r2SCAN run on fluorite-type PtGa2 (space group Fm-3m), (111) surface, ending in Ga over Pt finished: surface energy = 0.96 J/m2